crystal  space group  functional  valley splitting of the valence edge in HSE06 [meV]
AgAuTe  Cmcm  HSE06 with spin-orbit coupling  0.000
Bi2Te2S  R-3m  HSE06 with spin-orbit coupling  0.000
wülfingite (Zn(OH)2)  -  HSE06 with spin-orbit coupling  0.000
SrPbSnI6  R3m  HSE06 with spin-orbit coupling  0.000
WSeBr4  P-1  HSE06 with spin-orbit coupling  0.000